Calculated properties

Crystal  Symmetry  Case  Theory  Bader charge on Er for defect charge state q = 0 [e]
Ga$_7$AlAs$_8$  No. 216  Er replacing Ga, ordered-alloy host, Wyckoff position 24g, coordinated by 4 As atoms (mean bond length 2.46 Å)  r²SCAN  1.70